Calculated properties

AlN, (N_i + Sc_Al) complex, charge +1, spin 1, about Cs symmetry, nucleus: Al with 4 N at 1.86 to 1.94 Å, 4.41 Å from the atom with the most spin | HSE06 (remark: the isotropic part lacks core polarization) | principal ²⁷Al hyperfine coupling of smallest magnitude: 2.31 MHz | aluminum-27 A-tensor principal value ranked second by magnitude: 2.44 MHz | largest-magnitude principal component of A(²⁷Al): 3.85 MHz